Simulation summary

Compound; System; Method; Remark; Result
gas-phase ligand exchange Ni(dmap)2 + SiH(CH3)3 → NiH(dmap) + Si(CH3)3(OCH(CH2N(CH3)2)(CH3)); dmap: 1-dimethylamino-2-propoxide; ωB97X-D3(BJ); -; "entropy of the singlet transition state relative to the separated reactants at 298 K and 1 bar -192.3 J/(mol K); ZPE correction to the singlet barrier height measured from the isolated reactants 6.4 kJ mol⁻¹"
ligand-exchange pathway from TiBr4 + GeH4 to TiHBr3 + GeH3Br in the gas phase; -; ωB97X-D3(BJ); -; "entropy of the singlet transition state relative to the separated reactants at 298 K and 1 bar -125.2 J/(mol K); ZPE correction to the singlet barrier height measured from the isolated reactants 2.8 kJ mol⁻¹"
gas-phase formation of MoO(CH3O)2Cl2 and HCl from MoO(CH3O)Cl3 and CH3OH by protonolysis; -; ωB97X-D3(BJ); -; "entropy of the singlet transition state relative to the separated reactants at 298 K and 1 bar -170.6 J/(mol K); ZPE correction to the singlet barrier height measured from the isolated reactants -8.4 kJ mol⁻¹"
gas-phase formation of Ta(CH3S)Cl4 and HCl from TaCl5 and CH3SH by protonolysis; -; ωB97X-D3(BJ); -; "entropy of the singlet transition state relative to the separated reactants at 298 K and 1 bar -166.1 J/(mol K); ZPE correction to the singlet barrier height measured from the isolated reactants -2.4 kJ mol⁻¹"
the gas-phase protolysis Ta(CH3)3Cl2 + CH3C(O)OH → Ta(CH3C(O)O)(CH3)2Cl2 + CH4; -; ωB97X-D3(BJ); -; "entropy of the singlet transition state relative to the separated reactants at 298 K and 1 bar -200.9 J/(mol K); ZPE correction to the singlet barrier height measured from the isolated reactants 0.5 kJ mol⁻¹"
protonolysis of Si(CH3)2(N(CH3)2)(NH2) by NH3 in the gas phase, yielding Si(CH3)(N(CH3)2)(NH2)2 and CH4; -; ωB97X-D3(BJ); -; "entropy of the singlet transition state relative to the separated reactants at 298 K and 1 bar -169.3 J/(mol K); ZPE correction to the singlet barrier height measured from the isolated reactants 0.7 kJ mol⁻¹"
gas-phase formation of TaH2F3 and HF from TaHF4 and H2 by protonolysis; -; ωB97X-D3(BJ); -; "entropy of the singlet transition state relative to the separated reactants at 298 K and 1 bar -116.7 J/(mol K); ZPE correction to the singlet barrier height measured from the isolated reactants 12.7 kJ mol⁻¹"
gas-phase Ir(Me-amd)(CO)2 + HCOOH → Ir(HCOO)(CO)2 + HMe-amd; HMe-amd: N,N'-dimethylacetamidine, Me-amd: N,N'-dimethylacetamidinate; ωB97X-D3(BJ); -; "entropy of the singlet transition state relative to the separated reactants at 298 K and 1 bar -197.3 J/(mol K); ZPE correction to the singlet barrier height measured from the isolated reactants 3.0 kJ mol⁻¹"
the gas-phase ligand exchange SiH2ClCH2CH3 + Zn(C2H5)2 → SiH2(CH2CH3)2 + Zn(C2H5)Cl; -; ωB97X-D3(BJ); -; "entropy of the singlet transition state relative to the separated reactants at 298 K and 1 bar -192.6 J/(mol K); ZPE correction to the singlet barrier height measured from the isolated reactants 3.1 kJ mol⁻¹"
ligand-exchange pathway from NbCl5 + GeH4 to NbHCl4 + GeH3Cl in the gas phase; -; ωB97X-D3(BJ); -; "entropy of the singlet transition state relative to the separated reactants at 298 K and 1 bar -137.6 J/(mol K); ZPE correction to the singlet barrier height measured from the isolated reactants 6.2 kJ mol⁻¹"
oxidative addition reaction IrCl(CO)3 + CH3OH → IrH(CH3O)Cl(CO)3 in the gas phase; -; ωB97X-D3(BJ); -; "entropy of the singlet transition state relative to the separated reactants at 298 K and 1 bar -153.9 J/(mol K); ZPE correction to the singlet barrier height measured from the isolated reactants -8.9 kJ mol⁻¹"
gas-phase formation of WCl2F3 and HCl from WCl3F2 and HF by protonolysis; -; ωB97X-D3(BJ); -; "ΔS‡(298 K, 1 bar) relative to separated reactants on the doublet surface -148.1 J/(mol K); zero-point energy of the doublet transition state relative to the separated reactants -3.0 kJ mol⁻¹"
the gas-phase abstraction PtCl2(CO)2 + GeH3 → PtCl(CO)2 + GeH3Cl; -; ωB97X-D3(BJ); -; "ΔS‡(298 K, 1 bar) relative to separated reactants on the doublet surface -146.9 J/(mol K); zero-point energy of the doublet transition state relative to the separated reactants 5.4 kJ mol⁻¹"
gas-phase formation of Hf(CH3S)Cl3 and HCl from HfCl4 and CH3SH by protonolysis; -; ωB97X-D3(BJ); -; "entropy of the singlet transition state relative to the separated reactants at 298 K and 1 bar -150.2 J/(mol K); ZPE correction to the singlet barrier height measured from the isolated reactants -3.6 kJ mol⁻¹"
gas-phase reaction HfCp2Cl2 + cyclo[OSiH2OSiH2OSiH2] → Hf(OSiH2OSiH2OSiH2(cyclo[CHCHCHCHCH]))CpCl2; "second reactant: a molecular model of a siloxane ring of three Si; surface modeled: silica"; ωB97X-D3(BJ); another of the model's groups binds in the highest saddle, which may lie too low; "entropy of the singlet transition state relative to the separated reactants at 298 K and 1 bar -208.7 J/(mol K); ZPE correction to the singlet barrier height measured from the isolated reactants 4.6 kJ mol⁻¹"
gas-phase protolysis Rh(MeCp)(chd) + HI → Rh(chd)I + MeCpH; MeCpH: 1-methylcyclopentadiene, chd: 1,3-cyclohexadiene; ωB97X-D3(BJ); -; "entropy of the singlet transition state relative to the separated reactants at 298 K and 1 bar -148.7 J/(mol K); ZPE correction to the singlet barrier height measured from the isolated reactants 0.1 kJ mol⁻¹"
ligand-exchange pathway from InF3 + SiH2Cl2 to InHF2 + SiHCl2F in the gas phase; -; ωB97X-D3(BJ); -; "entropy of the singlet transition state relative to the separated reactants at 298 K and 1 bar -161.7 J/(mol K); ZPE correction to the singlet barrier height measured from the isolated reactants 3.5 kJ mol⁻¹"
ligand-exchange pathway from RhCl3 + SiH2I2 to RhCl2I + SiH2ClI in the gas phase; -; ωB97X-D3(BJ); a ground state's spin is unsure; "entropy of the singlet transition state relative to the separated reactants at 298 K and 1 bar -194.8 J/(mol K); ZPE correction to the singlet barrier height measured from the isolated reactants 3.4 kJ mol⁻¹"